gaseous InF3(C2H4), name: (ethylene)trifluoroindium / binary-encounter-Bethe (BEB) theory on Hartree-Fock orbitals with an ωB97M-V threshold (remark: this method missed its lab check) / peak value of the total electron ionisation cross-section Q_ion 10.5 Å²
gaseous AlCl2(AsH3), name: (arsine)dichloroaluminium / binary-encounter-Bethe (BEB) theory on G0W0 levels//ωB97X-D3(BJ) (remark: this method missed its lab check) / peak value of the total electron ionisation cross-section Q_ion 15.7 Å²
gaseous AlMeEt, name: ethyl(methyl)aluminium / binary-encounter-Bethe (BEB) theory on Hartree-Fock orbitals with an ωB97M-V threshold (remark: this method missed its lab check) / peak value of the total electron ionisation cross-section Q_ion 12.4 Å²
gaseous V(NHMe)4, name: tetrakis(methylamido)vanadium / binary-encounter-Bethe (BEB) theory on G0W0 levels//ωB97X-D3(BJ) (remark: not checked against measurements) / peak value of the total electron ionisation cross-section Q_ion 28.8 Å² / energy of the electron-impact ionisation cross-section maximum 74 eV
gaseous InH(NEt2), name: (diethylamido)hydridoindium / binary-encounter-Bethe (BEB) theory on Hartree-Fock orbitals with an ωB97M-V threshold (remark: this method missed its lab check) / peak value of the total electron ionisation cross-section Q_ion 17.6 Å²
gaseous BCl(OH2), name: aquachloroboron / binary-encounter-Bethe (BEB) theory on G0W0 levels//ωB97X-D3(BJ) (remark: this method missed its lab check) / peak value of the total electron ionisation cross-section Q_ion 7.62 Å²
gaseous Sc(tBu)Cl2, name: (tert-butyl)dichloroscandium / binary-encounter-Bethe (BEB) theory on Hartree-Fock orbitals with an ωB97M-V threshold (remark: not checked against measurements) / peak value of the total electron ionisation cross-section Q_ion 20.0 Å² / energy of the electron-impact ionisation cross-section maximum 72 eV
gaseous ZrF4(AsH3), name: (arsine)tetrafluorozirconium / binary-encounter-Bethe (BEB) theory on G0W0 levels//ωB97X-D3(BJ) (remark: not checked against measurements) / peak value of the total electron ionisation cross-section Q_ion 12.9 Å² / energy of the electron-impact ionisation cross-section maximum 96 eV
gaseous RuOI, name: iodooxoruthenium / binary-encounter-Bethe (BEB) theory on G0W0 levels//ωB97X-D3(BJ) (remark: not checked against measurements; a ground state's spin is unsure) / peak value of the total electron ionisation cross-section Q_ion 12.6 Å² / energy of the electron-impact ionisation cross-section maximum 68 eV
gaseous InH(NH2), name: amidohydridoindium / binary-encounter-Bethe (BEB) theory on G0W0 levels//ωB97X-D3(BJ) (remark: this method missed its lab check) / peak value of the total electron ionisation cross-section Q_ion 8.11 Å²
gaseous SnOBr2, name: dibromooxotin / binary-encounter-Bethe (BEB) theory on G0W0 levels//ωB97X-D3(BJ) (remark: this method missed its lab check) / peak value of the total electron ionisation cross-section Q_ion 13.5 Å²
gaseous MoO(OH)2, name: dihydroxooxomolybdenum / binary-encounter-Bethe (BEB) theory on G0W0 levels//ωB97X-D3(BJ) (remark: not checked against measurements; a ground state's spin is unsure) / peak value of the total electron ionisation cross-section Q_ion 10.8 Å² / energy of the electron-impact ionisation cross-section maximum 88 eV
gaseous BEt, name: ethylboron / binary-encounter-Bethe (BEB) theory on G0W0 levels//ωB97X-D3(BJ) (remark: this method missed its lab check) / peak value of the total electron ionisation cross-section Q_ion 8.15 Å²
gaseous SiMe3(OCH2CF3), name: trimethyl(2,2,2-trifluoroethoxy)silane / binary-encounter-Bethe (BEB) theory on Hartree-Fock orbitals with an ωB97M-V threshold (remark: this method missed its lab check) / peak value of the total electron ionisation cross-section Q_ion 18.6 Å²
gaseous ZnMeI, name: iodo(methyl)zinc / binary-encounter-Bethe (BEB) theory on Hartree-Fock orbitals with an ωB97M-V threshold (remark: this method missed its lab check) / peak value of the total electron ionisation cross-section Q_ion 11.3 Å²
gaseous GaMe2(AsH3), name: (arsine)dimethylgallium / binary-encounter-Bethe (BEB) theory on Hartree-Fock orbitals with an ωB97M-V threshold (remark: this method missed its lab check) / peak value of the total electron ionisation cross-section Q_ion 14.8 Å²
gaseous SiCl3(NEtMe), name: trichloro(ethylmethylamino)silane / binary-encounter-Bethe (BEB) theory on G0W0 levels//ωB97X-D3(BJ) (remark: this method missed its lab check) / peak value of the total electron ionisation cross-section Q_ion 23.7 Å²
gaseous Hf(NMe2)3(O2CH), name: tris(dimethylamido)(formato)hafnium / binary-encounter-Bethe (BEB) theory on Hartree-Fock orbitals with an ωB97M-V threshold (remark: not checked against measurements) / peak value of the total electron ionisation cross-section Q_ion 31.3 Å² / energy of the electron-impact ionisation cross-section maximum 80 eV
gaseous GeF3Cl, name: chlorotrifluorogermane / binary-encounter-Bethe (BEB) theory on G0W0 levels//ωB97X-D3(BJ) (remark: this method missed its lab check) / peak value of the total electron ionisation cross-section Q_ion 8.71 Å²
gaseous SrH, name: strontium monohydride / binary-encounter-Bethe (BEB) theory on G0W0 levels//ωB97X-D3(BJ) (remark: this method missed its lab check) / peak value of the total electron ionisation cross-section Q_ion 7.75 Å²
gaseous AlMe(SiH3), name: methyl(silyl)aluminium / binary-encounter-Bethe (BEB) theory on Hartree-Fock orbitals with an ωB97M-V threshold (remark: this method missed its lab check) / peak value of the total electron ionisation cross-section Q_ion 11.5 Å²
gaseous BF3(NHMe2), name: (dimethylamine)trifluoroboron / binary-encounter-Bethe (BEB) theory on Hartree-Fock orbitals with an ωB97M-V threshold (remark: this method missed its lab check; its ionization threshold is unsure) / peak value of the total electron ionisation cross-section Q_ion 11.2 Å²
gaseous InO, name: indium monoxide / binary-encounter-Bethe (BEB) theory on G0W0 levels//ωB97X-D3(BJ) (remark: this method missed its lab check) / peak value of the total electron ionisation cross-section Q_ion 6.14 Å²
gaseous NbF2, name: niobium difluoride / binary-encounter-Bethe (BEB) theory on G0W0 levels//ωB97X-D3(BJ) (remark: not checked against measurements) / peak value of the total electron ionisation cross-section Q_ion 7.56 Å² / energy of the electron-impact ionisation cross-section maximum 88 eV